Calculated properties

YRu3Si2 in Cccm was studied in r2SCAN+rVV10 (remark: the magnetic order is undecided), where its magnetic moment per atom equals 0.13 μ_B/atom. monoclinic Bi3SbS6 in C2/m was studied in r²SCAN, where its magnetic moment per atom equals 0.00 μ_B/atom.